Within G0W0 with spin-orbit coupling, CdGa4As4S (space group I-4) is found to have a calculated bandgap energy of 1.31 eV. Within HSE06+D3, CdIn$_4$As$_4$Se (space group R3m, rhombohedral) is found to have a net spin moment of 0.00 μB/atom. Within r2SCAN, from the optical spectrum, Cu$_5$Ge (space group R32, rhombohedral) is found to have a Drude plasma frequency of 6.32 eV. Within r2SCAN meta-GGA, CsTbS$_2$ (space group P6$_3$/mmc, hexagonal) (remark: 4f moments left out) is found to have a net spin moment of 0.00 μB/atom.